Computed values

Within PBEsol, tetragonal Ag3 Al2 In1 Se6 in I-42d is found to have a calculated minimum direct band gap of 0.619 eV.
trigonal As2 Br2 Mo1 W1 in P3m1 (ε_biax = -2% in the (0001) plane) was studied in evGW0@PBEsol, where its calculated minimum direct band gap equals 1.335 eV.
Within LDA, monoclinic Hg2 Pb1 S3 in Cc is found to have a calculated minimum direct band gap of 1.303 eV.
orthorhombic Al2 Ga2 Mg1 O8 Zn1 in Imm2 was studied in evGW0@r2SCAN, where its calculated minimum direct band gap equals 6.405 eV and its optical transition energy (median) equals 14.41 eV.
Within r2SCAN+D3(BJ), monoclinic Hf3 S3 Se2 Te1 in Cm is found to have a calculated minimum direct band gap of 0.381 eV.
orthorhombic Cs3 Nb1 O4 in Imm2 (ε_biax = +0.75% in the (001) plane) was studied in vdW-DF, where its calculated minimum direct band gap equals 3.375 eV.
Within HSE06+D3(BJ), triclinic O7 P4 Se1 in P-1 (pressure: 4 GPa) is found to have a calculated minimum direct band gap of 4.075 eV.
Within B1WC, chalcopyrite copper gallium telluride (ε = +1% along [110], all other strain components zero) is found to have a calculated minimum direct band gap of 1.190 eV. In experiments on unstrained CuGaTe2 (chalcopyrite, I-42d), the band gap is 1.23 eV.
monoclinic Ag4 Cd2 Ge1 S8 Si1 in Pm (ε_biax = +2% in the (001) plane) was studied in TASK, where its calculated minimum direct band gap equals 2.046 eV.
Within r2SCAN0, monoclinic AsS (arsenic monosulfide) in C2/c (pressure: 3 GPa) is found to have a calculated minimum direct band gap of 2.700 eV.
tetragonal Ba4 O12 Ti1 Zr3 in P4/mmm (pressure: 2 GPa) was studied in HSE03, where its calculated minimum direct band gap equals 3.144 eV.
Within evGW0@r2SCAN, Ca3ZnTaNbO9 in P3m1 is found to have a calculated minimum direct band gap of 5.588 eV.
NaBa2O6I in Fm-3m was studied in HSE06, where its calculated minimum direct band gap equals 4.562 eV.
triclinic C9H7P3 in P-1 (ε_biax = +2% in the (001) plane) was studied in r2SCAN+rVV10, where its calculated minimum direct band gap equals 1.428 eV.
monoclinic Bi1 P3 Si2 Zn2 in C2 was studied in r2SCAN+D3(BJ)+SOC, where its calculated minimum direct band gap equals 0.859 eV.
Within HSE06@PBE, trigonal Ga1 In1 P2 in P3m1 (-4.5% biaxial strain in (0001), no Poisson relaxation) is found to have a calculated minimum direct band gap of 1.763 eV. When unstrained Ga0.5In0.5P (alloy, F-43m) is measured, the band gap is 1.9 eV (298 K, direct, random alloy (disordered Ga/In)).
Within DD-RSH-CAM, tetragonal Hf1 O8 Zr3 in I-42m (ε_biax = +0.75% in the (100) plane) is found to have a calculated minimum direct band gap of 6.805 eV and an optical transition energy (median) of 11.00 eV.
Within HSE06+D3, thiourea (CH4N2S) phase VI in Pnma (at 4 GPa) is found to have a calculated minimum direct band gap of 4.272 eV and a hole effective mass mh* harmonically averaged over directions of 1.513 m0.
rhombohedral Be2 S5 Zn3 in R3m (pressure: 10 GPa) was studied in LAK, where its calculated minimum direct band gap equals 4.330 eV.
tetragonal As2 In3 Li1 S2 in P-4m2 was studied in TPSSh, where its calculated minimum direct band gap equals 1.127 eV.
monoclinic ZnWO4 (zinc tungstate) in P2/c (+2% strain applied along the [001] axis) was studied in HSEsol, where its calculated minimum direct band gap equals 4.384 eV.
Within GW (G₀W₀@r2SCAN), rhombohedral Hg3 Mg1 S4 in R3m is found to have a calculated minimum direct band gap of 0.735 eV.
trigonal Hf2 S4 Se2 Sn1 in P3m1 (pressure: 0.5 GPa) was studied in HSE12s, where its calculated minimum direct band gap equals 2.102 eV.
Within HSE06, YAgSe2 in C2/m (+3% biaxial strain in the (100) plane, other dimensions held) is found to have a calculated minimum direct band gap of 2.780 eV.
rhombohedral Cd2 Ga2 O5 in R3m (under +5.4% shear between [0001] and [11-20]) was studied in HSE06, where its calculated minimum direct band gap equals 1.324 eV.
rhombohedral Cs3 H3 Mo1 O3 in R3 (using the Cs3MoO3F3 cell parameters) was studied in TM, where its calculated minimum direct band gap equals 2.936 eV.
Within CAM-B3LYP+SOC, hexagonal Lu1 Te2 Tl1 in P6_3/mmc (using the CsLuTe2 cell parameters) is found to have a calculated minimum direct band gap of 4.522 eV, an arithmetic mean of the Voigt and Reuss shear moduli of 9.60 GPa, a Young's modulus (Voigt–Reuss–Hill average) of 24.42 GPa, a C11 of 44.26 GPa, a C12 of 11.65 GPa and a C13 of 3.94 GPa.
Within GW (G₀W₀@r2SCAN), Bi2Sb4SeTe8 in Cm (+3.6% biaxial strain in the (001) plane) is found to have a calculated minimum direct band gap of 0.334 eV.
Within HSE06, rhombohedral Hg5 Mg3 S8 in R3m (pressure: 1 GPa) is found to have a calculated minimum direct band gap of 1.323 eV.
monoclinic As1 Co4 P3 S4 in Cm was studied in r2SCAN, where its calculated minimum direct band gap equals 0.315 eV.
monoclinic Bi1 Sb1 Sc2 Se6 in Cm was studied in LDA, where its calculated minimum direct band gap equals 0.932 eV.
Within BLYP, cubic C4 Co1 Li1 O4 in P-43m (pressure: 6 GPa) is found to have a calculated minimum direct band gap of 4.202 eV.